Simulation summary

Compound  System  Functional  Remark  Nuclear quadrupole coupling constant C_Q of ¹⁷O [MHz]
low-density amorphous InGaZnO4 (5.24 g/cm³)  O atom (bonded to 1 In and 2 Ga; 3.00 Å from the defect) at an O vacancy holding one H (charge +1; as H on metal; the missing O was bonded to 1 In and 2 Zn; nearest metals In at 1.9 Å, Zn at 2.2 Å, Zn at 2.3 Å, Zn at 3.3 Å and In at 4.1 Å)  LAK on r²SCAN geometries  such values missed their lab check; a learned potential made the glass; includes a lasting rearrangement of the glass  4.55